Simulation summary

- the reaction Ni(tmeda)Cl* + Al(C2H5)3Cl* → Ni(tmeda)(C2H5)Cl* + Al(C2H5)2Cl* on Al-terminated Ni2Al3(10-11), tmeda: tetramethylethylenediamine: RPBE//rev-vdW-DF2 (remark: the path may rise further; only an estimate, as no saddle converged) activation barrier with respect to the separately adsorbed reactants 1.62 eV
- reaction Sc(Cp)* → Sc(cyclo[CCHCHCHCH])* + H* on Al/Sc-terminated Al3Sc(111) precovered with 6.9 Sc per nm², slab cell with a surface area of 1.16 nm²: harmonic transition-state theory on rev-vdW-DF2 (remark: this method missed its lab check on clean surfaces' barriers; the program warned about an electronic state) lg(k_fwd/s⁻¹) at 200 °C 10.7, lg(k_fwd/s⁻¹) at 300 °C 10.9, lg(k_fwd/s⁻¹) at 400 °C 11.1, common logarithm of the rate constant of the back reaction in s⁻¹ per site, at 300 °C and unit coverages 2.6
- clean monoclinic ZrO2(-111), ordered monolayer of C6H6O (R-OH → RO* + H*, R = phenyl, H* on a surface anion), 4.51 molecules per square nanometre, with 2 in the computational cell: optB88-vdW on rev-vdW-DF2 geometries (remark: not checked against measurements) reaction energy per molecule relative to the uncoated surface and gas-phase molecules (negative = favorable) -1.71 eV
- initially bare Al(111), then modified (added O: 4.8 per nm²), recoil ejection of Al from the surface, kick along the outward normal to the Al atom, which has 8 Al-Al and 2 Al-O bonds to the surface and lies 0.70 Å below the highest atom, 0.83 nm² cell at 0 K, one trajectory after a recoil of 6.754 eV: r2SCAN molecular dynamics elevation of Al relative to its starting height at an elapsed time of 66.42 fs 3.55 Å, elevation of Al relative to its starting height at an elapsed time of 83.76 fs 4.06 Å, elevation of Al relative to its starting height at an elapsed time of 104.76 fs 4.54 Å, elevation of Al relative to its starting height at an elapsed time of 128.76 fs 5.01 Å